First-principles data

r2SCAN+rVV10 gives the reaction SiH3* + H* → SiH2* + H2(g) (elimination from an adsorbed fragment; the group's H leaves with the other site's H) at the two atoms of one dimer (Ge-SiH3 and Ge-H) on otherwise H-covered Si(001) with a (2×1) reconstruction (2.36 nm² slab cell) a zero-point energy correction to the activation energy of -0.13 eV.

r2SCAN+rVV10 predicts that the reaction Sb (adatom) + Si (top layer) → Sb (top layer) + Si (adatom) (an adatom's exchange into the top layer) on clean Si(001)-2×1 (2.36 nm² cell) (remark: a bare dimer is flat rather than buckled in some state; its electronic state is in doubt; other bonds change too) has a zero-point energy correction to the activation energy of -0.04 eV.

r2SCAN+rVV10 predicts that the etch step *TiF2 + *O + HF(g) + HF(g) → *TiF2-F + *O-H + HF(g) (HF splitting its H-F bond over TiF2 and O, with a second HF as the proton's relay) on fluorinated rutile TiO2(110) (5.2 terminal F/nm², 5.2 bridging F/nm²) (site with one Ti having initial d(Ti–O) = 1.86, 1.90, 1.90, 2.02 Å and d(Ti–F) = 1.97, 1.97 Å, cell area 1.15 nm²) (remark: sensitive to the slab's thickness; the surface is metastable, as it has a lower form) has a zero-point correction to the activation barrier from the adsorbed state of -0.08 eV, a ZPE(TS) − ZPE(separated reactants) of 0.07 eV, a zero-point energy correction to the co-adsorption energy of the reactant pair before reaction of 0.14 eV and a zero-point contribution to the reaction energy with reactants and products both at infinite separation of 0.14 eV.

r2SCAN+rVV10 predicts that the etch step *WCl4 + *Cl → WCl5(g) (the W is an adatom, and takes Cl from the terrace) on W(110) with 3.5 Cl/nm² on the terrace (lateral cell area of 1.13 nm²) has a ZPE(TS) − ZPE(IS), with IS the start of the reaction path of -0.01 eV.

r2SCAN+rVV10 predicts that the reaction Si3H8(g) → SiH(SiH3)2* + H* (dissociative adsorption) at neighbouring atoms of two dimers in one row (bare Si and bare Si) on otherwise H-covered Si(001) with a (2×1) reconstruction (2.36 nm² slab cell) (remark: the saddle may be that of another motion) has a zero-point energy correction to the activation energy from the adsorbed state of -0.03 eV and a zero-point correction to ETS, with the separated reactants as the zero of energy of -0.02 eV.

r2SCAN+rVV10 gives the etch step (*O)2Si(OH)2 + H2O(g) + H2O(g) → (*O)Si(OH)3 + *OH + H2O(g) (H2O breaking the Si-O back bond, with a second H2O as the proton's relay) on amorphous SiO2 with 4.1 OH per nm² (at a site where one Si atom starts bonded to O at 1.60, O at 1.63, O at 1.64, O at 1.64 Å, 1.45 nm² cell) (remark: one patch of a glass that a learned potential made; one site of one small amorphous model; the surface is metastable, as it has a lower form) a zero-point correction to the activation barrier from the adsorbed state of 0.02 eV, a ZPE(TS) − ZPE(separated reactants) of 0.19 eV and a zero-point energy correction to the co-adsorption energy of the reactant pair before reaction of 0.16 eV.

r2SCAN+rVV10 gives the reaction SiH2(g) + H* → SiH3* (insertion in a surface bond) at a surface Ga atom on H-precovered GaN(0001) (three out of four top-layer atoms carry H, 1.05 nm² simulation cell) a zero-point energy correction to the activation energy from the adsorbed state of -0.01 eV.

r2SCAN+rVV10 gives the etch step *Rh + *F → RhF(g) (the Rh is an adatom, and takes F from the terrace) on Rh(111) with 1.0 F/nm² on the terrace (lateral cell area of 0.99 nm²) (remark: r2SCAN+rVV10's magnetism here may be an artefact; the saddle may be that of another motion) a ZPE correction to the activation energy of -0.01 eV.

r2SCAN+rVV10 gives the reaction GeH2* → Ge* + H2(g) (elimination from an adsorbed fragment; the group's H leaves with one of its own H atoms) bridging neighbouring atoms of two dimers in one row (Ge and Ge) on clean Ge(001)-(2×1) apart from the reaction site (2.56 nm² slab cell) (remark: other bonds change too; the surface rearranged as it relaxed) a zero-point energy correction to the activation energy of -0.10 eV and a ΔZPE of reaction (to separated products) of -0.12 eV.

r2SCAN+rVV10 gives the reaction Al(CH3)3(g) → Al(CH3)2* + CH3* (dissociative adsorption; Al(CH3)2 goes to the P atom and CH3 to the Ga atom) at two bonded surface atoms (bare Ga and bare P) on clean GaP(110) (1.25 nm² cell) a zero-point energy correction to the activation barrier from the adsorbed state of 0.02 eV, a ΔZPE‡ relative to the separated reactants of 0.06 eV, a zero-point energy correction to the adsorption energy before reaction of 0.05 eV and a zero-point correction to the reaction energy (from the separated reactants to the product) of 0.06 eV.

r2SCAN+rVV10 predicts that the ligand transfer F* + Hhfac → hfac* + HF, which hands hfac to a top Al atom (originally bonded to 2 O and 2 F) on amorphous Al2O3 film surface carrying 7.2 fluorine atoms per nm² (lateral cell area of 1.11 nm²) (remark: one patch of a glass that a learned potential made; the surface is metastable, as it has a lower form) has a zero-point correction to the activation barrier from the adsorbed state of -0.04 eV, a ZPE(TS) − ZPE(separated reactants) of 0.01 eV, a zero-point correction to the adsorption energy before reaction of 0.05 eV and a zero-point contribution to the reaction energy with reactants and products both at infinite separation of -0.07 eV.

r2SCAN+rVV10 gives the reaction MoOCl4 → MoOCl3* + Cl* (dissociative adsorption) on unpassivated Cu(111) surface (0.88 nm² slab cell) (remark: the saddle covers only a later part of the step) a ΔE_ZPE for the forward barrier, measured from the beginning of the path of 0.00 eV and a zero-point correction to ETS, with the separated reactants as the zero of energy of -0.02 eV.

r2SCAN+rVV10 predicts that the reaction N-SiH2Cl* + NH3 → N-SiH2(NH2)* + HCl (co-reactant's ligand exchange; following N-H* + SiH2Cl2 → N-SiH2Cl* + HCl; the grafted Si is bonded to one NH of the surface) on β-Si3N4(0001) with 6.0 NH2 and 6.0 NH per nm² (1.50 nm² cell) has a zero-point energy correction to the activation energy from the adsorbed state of 0.02 eV, a zero-point correction to ETS, with the separated reactants as the zero of energy of 0.09 eV, a zero-point energy correction to the adsorption energy before reaction of 0.07 eV and a ΔE_ZPE of the overall reaction, from separated reactants to separated products of -0.07 eV.

r2SCAN+rVV10 predicts that the etch step (*C)3Si(OH) + HF(g) + HF(g) → (*C)3SiF + HF(g) + H2O(g) (HF replacing OH, with a second HF as the proton's relay) on 4H-SiC(0001), with one OH on each top Si atom (lateral cell area of 0.98 nm²) (remark: on the hexagonally stacked one of this polytype's two terraces) has a zero-point correction to the activation barrier from the adsorbed state of -0.02 eV, a ZPE(TS) − ZPE(separated reactants) of 0.14 eV, a zero-point energy correction to the co-adsorption energy of the reactant pair before reaction of 0.15 eV and a zero-point contribution to the reaction energy with reactants and products both at infinite separation of 0.00 eV.

r2SCAN+rVV10 predicts that the etch step *RuF + *F → RuF2(g) (the Ru is an adatom, and takes F from the terrace) on Ru(0001) with 1.0 F/nm² on the terrace (lateral cell area of 1.01 nm²) has a ZPE correction to the activation energy of -0.01 eV.

r2SCAN+rVV10 gives the etch step *TiCl + *Cl → TiCl2(g) (the Ti is an adatom, and takes Cl from the terrace) on Ti(0001) with 3.4 Cl/nm² on the terrace (lateral cell area of 1.19 nm²) (remark: r2SCAN+rVV10's magnetism here may be an artefact) a ZPE correction to the activation energy of -0.01 eV.

r2SCAN+rVV10 predicts that the ligand transfer F* + In(CH3)3 → CH3* + InF(CH3)2, which hands CH3 to a top Hf atom (originally bonded to 5 F and 1 O) on amorphous HfO2 film surface carrying 6.7 fluorine atoms per nm² (lateral cell area of 1.19 nm²) (remark: one patch of a glass that a learned potential made; the surface is metastable, as it has a lower form) has a zero-point correction to the activation barrier from the adsorbed state of -0.03 eV, a ZPE(TS) − ZPE(separated reactants) of 0.00 eV and a zero-point correction to the adsorption energy before reaction of 0.03 eV.

r2SCAN+rVV10 gives the etch step CH2F2(g) → CH2F (on 1 O) + F (on 1 Zr) (CH2F2 breaking its C-F bond) on bare monoclinic ZrO2(-111) (1.33 nm² cell) a ZPE correction to the activation energy from the adsorbed state of -0.05 eV, a ZPE correction to ETS (referenced to the separated reactants) of -0.01 eV, a ZPE correction to the reactant adsorption energy of 0.05 eV and a change in zero-point energy from the separated reactants to the product of 0.02 eV.

r2SCAN+rVV10 predicts that the reaction SiH4(g) → SiH3* + H* (dissociative adsorption) at the two atoms of one dimer (bare Si and bare Si) on clean silicon (001) 2×1 surface with one arsenic atom just beneath the site (2.36 nm² slab cell) has a zero-point energy correction to the activation energy from the adsorbed state of -0.02 eV, a zero-point correction to ETS, with the separated reactants as the zero of energy of 0.02 eV, a zero-point energy correction to the adsorption energy before reaction of 0.04 eV and a zero-point vibrational energy (ZPVE) correction to the reaction energy of the product relative to the separated reactants of 0.06 eV.

r2SCAN+rVV10 predicts that the reaction H2(g) + CH3* → H* + CH4(g) (exchange with a surface group; the molecule's H atom bonds to the surface group's C atom, and the rest of the molecule stays on the surface) at a surface Ga atom on otherwise bare GaAs(110) (H on an adjacent As, 1.35 nm² surface cell) has a zero-point energy correction to the activation energy from the adsorbed state of 0.01 eV, a zero-point correction to ETS, with the separated reactants as the zero of energy of 0.06 eV, a zero-point energy correction to the adsorption energy before reaction of 0.05 eV and a ΔE_ZPE of the overall reaction, from separated reactants to separated products of 0.15 eV.

r2SCAN+rVV10 predicts that the reaction O-H* + Hf(NMe2)4 → O-Hf(NMe2)3* + HNMe2 (first ligand exchange) on amorphous InGaZnO4 with 6.9 OH per nm² (1.16 nm² cell) (remark: a more strongly bound state lies off this path; one patch of a glass that a learned potential made) has a zero-point energy correction to the activation energy from the adsorbed state of -0.06 eV and a zero-point energy correction to the adsorption energy before reaction of 0.03 eV.